Crystal  Space group  Theory  Result
MnFeCoGe  F-43m  r2SCAN meta-GGA  formation enthalpy -0.1 eV/atom
TlCu2TaS4  Ama2, #40  r2SCANh  theoretical band gap Eg 2.7 eV